First-principles data

Within SCAN+rVV10, the (110) surface of Ga3PAs2 (space group C2221) (15.9 Å film) (remark: doubtful: it includes the strain energy of another functional's geometry) is found to have a surface energy σ of 1.25 J/m2.

Within HSE06 hybrid DFT, the Al3TiN4 (100) surface (space group I4/mmm, no. 139) (d_slab = 4.1 Å) (remark: doubtful: it includes the strain energy of another functional's geometry) is found to have a surface energy σ of 1.47 J/m2.

Within DFT (PBEsol), the AlGa2Sb3 (10-10) surface (space group P63mc, no. 186) (d_slab = 3.7 Å) is found to have a surface energy σ of 0.45 J/m2.

The (10-10) surface of Au5Al (space group P-62m) (17.2 Å film) was studied in r2SCAN meta-GGA (remark: doubtful: it includes the strain energy of another functional's geometry), where its surface energy σ equals 0.96 J/m2.

Within DFT (PBEsol), the Co2TiP2 (11-20) surface (space group P-3m1, no. 164) (d_slab = 7.2 Å) is found to have a surface energy σ of 2.18 J/m2.

the Cu2RhHf3 (110) surface (space group P4/mmm, no. 123) (d_slab = 9.2 Å) was studied in DFT (PBEsol), where its surface energy σ equals 1.84 J/m2.

Within PET-OMat-S (machine-learned potential), the Ni3Fe2Mn (110) surface (space group Amm2, no. 38) (d_slab = 7.4 Å) is found to have a surface energy σ of 2.36 J/m2.

Within HSE06 hybrid DFT, the Zr2HfC3 (110) surface (space group I4/mmm, no. 139) (d_slab = 9.3 Å) (remark: doubtful: it includes the strain energy of another functional's geometry) is found to have a surface energy σ of 1.79 J/m2.